HISS gives a Ga vacancy near the interface between Al2O3 and As-terminated In0.5Ga0.5As(001) (depth 5.4 Å into In0.5Ga0.5As from interface 1 (top As-terminated In0.5Ga0.5As(001)/Al2O3 interface), bonded to 4 As) (remark: one site in one model; shallow levels aren't counted; the defect moves or rebonds away from this site) a stable charge with the Fermi level at the VBM of In0.5Ga0.5As of 3 e and a stable charge with the Fermi level at the CBM of In0.5Ga0.5As of -3 e.